| compound | system | theory | remark | mean bond length of Cl bound to 1 cation (at the face with the lower vacuum level) [Å] | mean Bader charge of Cl bound to 1 cation (at the face with the lower vacuum level) [e] | avg. Cl bond length (Cl CN = 2, lower-E_vac side) [angstrom] | avg. Cl Bader charge (bound to 2 cations, lower-E_vac face) [e] | avg. O bond length (O CN = 3, lower-E_vac side) [angstrom] | avg. O Bader charge (bound to 3 cations, lower-E_vac face) [e] |
|---|---|---|---|---|---|---|---|---|---|
| a free-standing (110) film of 8 cation layers cut from monoclinic (P21/c) Hf0.5Zr0.5O2 | Hf and Zr in alternate planes, with 3 HCl taken up on each face per 38 Å² cell | r2SCAN+rVV10 | not checked against measurements; sensitive to the arrangement of H | 2.50 | -0.66 | 2.59 | -0.68 | 2.08 | -1.29 |